Simulation summary

clean (110)-oriented NiAl surface, Cl atom (bonded to Al and 2 Ni of the surface) of reacted Si2Cl6 (split into Cl5Si2 (on Ni) and Cl (on Al and Ni)), θ = 1.08 nm⁻² | RPBE ΔSCF on r²SCAN+rVV10 geometries (remark: its lab check passed, but had no case like this; other products may be lower) | Cl 2p3/2 core-electron binding energy (CEBE) from EF on a scale anchored to one measured line 198.95 eV
gas-phase dissociation TaCl5(SMe2)⁺ (in loosely held pieces) → TaCl4(SMe2) + Cl⁺ | ωB97M-V//ωB97X-D3(BJ) (remark: not checked against measurements; DFT may falsely share the charge between the ion's pieces) | D(0 K) 7.54 eV
interstitial N at the (111) twin boundary in NiSi with the MnP structure, 1.14 nm² per solute atom | r²SCAN (remark: not checked against measurements; the cut leaves faces that lie above the crystal's plain ones) | Rice-Wang change in work of separation per solute atom, solute left in its as-cleaved position (negative if embrittling) 0.02 eV | change in work of separation per unit area (solute left in its as-cleaved position) 0.00 J/m2 | free-surface segregation energy of an interstitial solute in bulk NiSi, solute at its post-cleavage position without relocation (negative if favourable) -1.08 eV
wurtzite gallium(III) nitride (P6₃mc), Mo_Ga, defect charge +1, spin moment 2 μB, concentration 1·10²⁰ cm⁻³, neglecting scattering by free electrons and holes | HSE06 (partly with r²SCAN force constants) + T-matrix and Boltzmann transport (remark: the same calculation in r2SCAN missed its lab check on dopants that give free carriers; the defect's scattering is probably a little low; leaves out scattering by the defect's spin or reorientation; from a small supercell, whose images affect the defect strongly) | average rate of phonon scattering by defects at 1 THz from bond-stiffness changes alone 0.056 ns⁻¹ | average rate of phonon scattering by defects at 1.5 THz from bond-stiffness changes alone 0.31 ns⁻¹ | average rate of phonon scattering by defects at 2 THz from bond-stiffness changes alone 1.1 ns⁻¹ | average rate of phonon scattering by defects at 3 THz from bond-stiffness changes alone 13 ns⁻¹ | average rate of phonon scattering by defects at 4 THz from bond-stiffness changes alone 50 ns⁻¹ | average rate of phonon scattering by defects at 6 THz from bond-stiffness changes alone 24 ns⁻¹